First-principles data

r2SCAN with semicore states gives an O atom (bonded to 2 In and 2 Zn at 1.95 to 2.24 Å) in low-density non-crystalline InGaZnO₄ (mass density 5.24 g/cm³) (pristine structure from quench run 6) (remark: such values missed their lab check; a learned potential made the glass) a ¹⁷O quadrupolar coupling constant C_Q of 1.74 MHz.